Within r2SCAN+rVV10, BiAsSeTe2 [P2/m] is found to have an atomic volume of 30.2 Å³ per atom.
Within PBEsol, orthorhombic ordered RbAuSe$_{0.5}$Te$_{0.25}$S$_{0.25}$ [No. 44] (P = 4 GPa) (remark: without LO-TO splitting) is found to have an ω$_{max}$(Γ) of 351 cm^-1.
Within PBEsol, Ba4SbI5 [C2/m] is found to have a K$_0$ of 9 GPa.
Within HSE03, orthorhombic ordered K$_{0.25}$Rb$_{0.75}$ClF [No. 38] is found to have a polycrystalline transverse sound velocity of 1.580 km s⁻¹ and a Debye temperature derived from elastic moduli of 180.3 K.